AgYSe2 (P-3m1), (11-20) surface plane, 4.0 Å thick film | HISS | computed smallest direct gap 2.717 eV
GaRaAs (P3m1), (11-20) surface plane, 8.7 Å thick film | HSE06 | computed smallest direct gap 0.994 eV
CsClF6 (R-3m), (11-20) surface, 14.3 Å film | HSEsol | computed smallest direct gap 4.088 eV
HgMgS2, slab cut parallel to the (010) plane, thickness t ≈ 9 Å (ordered-cell indices) | HISS+SOC | computed smallest direct gap 2.729 eV
Sc2CS (P63/mmc), (11-20) surface plane, 5.1 Å thick film | rev-vdW-DF2 | computed smallest direct gap 0.433 eV
Mg2SrO3 (Immm) | HSE06 | computed smallest direct gap 4.994 eV
GeS2 (Fdd2), (010) surface plane, 9.4 Å thick film | HSE06 | computed smallest direct gap 2.709 eV
Zn3Cd2STe4 (R3m), (11-20) surface plane, 6.5 Å thick film | r2SCAN | computed smallest direct gap 2.113 eV
Al2In3As4Sb (Imm2), (010) surface plane, 8.5 Å thick film | r2SCAN | computed smallest direct gap 1.094 eV
Mg2NF (I41/amd), (110) surface, 7.4 Å film | HSEsol | computed smallest direct gap 1.694 eV
PdF4, (100) film, about 12 Å thick, with Br for the outermost F | r2SCAN (remark: doubtful: the gap is so narrow that the bands may be crossed or inverted) | computed smallest direct gap 0.104 eV
Zn3SSeTe (Imm2), (100) surface plane, 6.0 Å thick film | PBEsol | computed smallest direct gap 1.522 eV
Cs2SeF4Cl2 (I4/m), (101) surface plane, 5.8 Å thick film | r2SCAN | computed smallest direct gap 3.297 eV
Cs2LaAgI6 (P-3m1) | HSE06 | computed smallest direct gap 3.462 eV
NbTeI3 (P2/c) | HSE06+D3(BJ) | computed smallest direct gap 1.306 eV
ZrTl2Br6 (R-3), freestanding sheet, thickness of 2 layers | HISS+SOC | computed smallest direct gap 4.072 eV
Sn2O3 (R-3), sheet, 1 layer | optB86b-vdW | computed smallest direct gap 3.155 eV
UO2F2 (R-3m), freestanding sheet, thickness of 2 layers | HISS+SOC | computed smallest direct gap 5.987 eV
Sr2PbSnO6 (P21/c), (010) surface, 5.9 Å film | HISS | computed smallest direct gap 3.337 eV
HfLa2CaO6 (P21/c), (010) surface plane, 6.0 Å thick film | PBEsol | computed smallest direct gap 3.298 eV
Pb6STe5 (P-3m1), (10-10) surface plane, 11.7 Å thick film | vdW-DF-cx | computed smallest direct gap 0.443 eV
SnPtS3Se (Cm), sheet, 1 layer | HSE06+D3(BJ) | computed smallest direct gap 2.459 eV
Cs2HOCl, slab cut parallel to the (010) plane, around 9 Å in thickness, indices relative to the ordered structure's axes, outermost Cs exchanged for Rb | HSE06 | computed smallest direct gap 4.655 eV
CoAc4Cl5 (Immm), (100) surface plane, 4.0 Å thick film | r2SCAN+rVV10 | computed smallest direct gap 0.187 eV